DFT results

compound & symmetry & system & theory & remark & result \\
\hline
diamond cubic Si & - & lattice vacancy next to the O interstitial, charge +1, spin 1/2, about C2v symmetry, nucleus: Si with 4 Si at 2.36 to 2.37 Å, 5.76 Å from the atom with the most spin, mean of 2 alike & HSE & the isotropic part lacks core polarization & ²⁹Si isotropic hyperfine coupling constant -10.1 MHz; anisotropic part b of the silicon-29 hyperfine interaction (where A∥ = a + 2b) 0.60 MHz \\
aqueous cleavage of the Si-As bond of Si(OH)3-AsH2 (a cluster model of arsenic-doped silicon) by HF & - & associative pathway, 3 additional explicit waters, etchant concentration 1 mol/L & LC-ωPBE-D3(BJ)/SMD//B3LYP-D4 & this method missed its lab check & Gibbs free energy of the reactant complex relative to the separated reactants at 25 °C 21.5 kJ/mol; Gibbs energy of activation Δ‡G for TS1 measured from the isolated reactants (formation of the Si-F bond, 25 °C) 59.8 kJ/mol; G(first intermediate, adduct) − G(separated reactants) at 25 °C 41.6 kJ/mol; relative free energy of TS2 at 25 °C (Si-As cleavage, separated reactants taken as zero) 65.3 kJ/mol; Gibbs free energy of the second intermediate (bond cleaved, new group on the central atom) relative to the separated reactants at 25 °C 44.3 kJ/mol; Gibbs free energy change from the separated reactants to the product complex at 25 °C -80.6 kJ/mol \\
gas-phase reaction SiEt3 → SiEt2 + Et & - & - & a collision-limit estimate on ωB97M(2)//PBE0-D3(BJ) & not checked against measurements & upper bound on log10(k∞/s⁻¹) at 200 °C -7.5; upper bound on log10(k∞/s⁻¹) at 300 °C -2.7; upper bound on log10(k∞/s⁻¹) at 400 °C 0.6 \\
TiN(100) (clean surface) & - & bis(tert-butylimido)bis(dimethylamido)molybdenum adsorbed on a full inhibitor layer of pyridine (bound by pyridine → C5H4N* + ½ H2; 4.5 per nm²), in-plane cell area 1.78 nm² & rev-vdW-DF2//r2SCAN+rVV10 & not checked against measurements & molecular ΔE_ads (negative for binding) -0.60 eV \\
wurtzite GaN & No. 186 & Ga-site B next to the N self-interstitial, charge +1, spin 1, about Cs symmetry, nucleus: N with 1 N at 1.27 Å, 1 B at 1.61 Å and 1 Ga at 2.12 Å, part of the defect and with the most spin & DD-PBE0 on HSE06 geometries & - & isotropic hyperfine parameter A_iso of ¹⁴N 15.8 MHz; nitrogen-14 anisotropic hyperfine parameter (A∥ − a)/2 13.4 MHz; CQ(¹⁴N) 0.82 MHz; ∫(ρ↑ − ρ↓) dV over the atom's Voronoi cell 0.812 electrons \\
the reaction Ir(cyclo[CCH2CH2CHCHCH2CH2CH])* → Ir* + cyclo[CCH2CH2CHCHCH2CH2CH]* on Si-terminated IrSi(011) (axes b < a < c) & - & - & r2SCAN+rVV10//rev-vdW-DF2 & the same calculation in rev-vdW-DF2 missed its lab check; only an estimate, as no saddle converged & forward barrier Ea,fwd, referenced to the adsorbed reactant 2.31 eV \\
non-crystalline In–Ga–Zn oxide with [In]:[Ga]:[Zn] = 1:1:2 & - & O atom (bonded to 1 In, 1 Ga and 1 Zn at 1.84 to 2.08 Å), non-defective cell, melt-quench realization 4 & LAK on r2SCAN geometries & such values missed their lab check; a learned potential made the glass & ¹⁷O quadrupolar coupling constant C_Q 3.71 MHz \\
α-cristobalite SiO2(101) with 4.9 Si-H per nm² & - & reaction Si-H* + HfCl4 → Si-Cl* + HfHCl3, 1.63 nm² cell, gas at 10 Pa & transition-state theory on r2SCAN+rVV10 & this method missed its lab check on sticking probabilities & Arrhenius activation energy Ea with the adsorbed state as initial state, T = 250 °C 1.01 eV; base-10 logarithm of the Arrhenius A factor for reaction from the adsorbed precursor state in s⁻¹ at 250 °C 11.7; log10[k(250 °C)/s⁻¹] for the adsorbed precursor state reacting 2.0; base-10 logarithm of the reverse rate coefficient in s⁻¹ at 250 °C 10.8; log10 of the probability of reaction per gas-surface collision at 250 °C -11.6 \\
HCl/m-HfO2(-111) at a coverage of 3.1 HCl per nm², starting from the clean surface & - & 1.31 nm² slab cell & r2SCAN+rVV10 & a rebuilt layer, which a real surface needn't reach & mean Bader charge of added H bonded to 1 O 0.62 e; d(H-O), mean for added H bonded to 1 O 0.974 angstrom \\
one He atom on free-standing monolayer 1H-MoS2 with one S vacancy in the upper face & - & in its physisorption well on the upper side & r2SCAN+rVV10 & - & magnetic moment from the integrated net spin density 0.00 μB \\
amorphous InGaZnO4 of low density (4.75 g/cm³) & - & In atom (bonded to 5 O; 3.21 Å from the defect) at interstitial H (charge -1; as H on metal; nearest metals Ga at 1.6 Å, In at 2.3 Å, Zn at 2.7 Å, Ga at 3.0 Å and Ga at 3.0 Å) & LAK on r2SCAN geometries & such values missed their lab check, which had only other elements; a learned potential made the glass; usually not the lowest form at this charge; includes a lasting rearrangement of the glass & quadrupole coupling constant C_Q of ¹¹⁵In -136 MHz \\
unsupported ultrathin film of alpha-phase Al2O3 (corundum, R-3c) consisting of 12 cation layers parallel to (10-10) & - & top and bottom surfaces each with 6 HF added per 62 Å², Miller indices of the 4.8 × 4.8 × 13.0 Å cell & r2SCAN+rVV10 & not checked against measurements; sensitive to the arrangement of H & absolute value of the vacuum-level discontinuity across the film 0.00 eV \\